r²SCAN+U gives SmTiO3 (Pnma, #62) a vibrational free energy (50 K) of 60 meV/atom, a vibrational free energy (100 K) of 59 meV/atom, a vibrational free energy (200 K) of 50 meV/atom, a vibrational free energy (298 K) of 33 meV/atom, a vibrational free energy (600 K) of -57 meV/atom and a vibrational free energy (1000 K) of -232 meV/atom.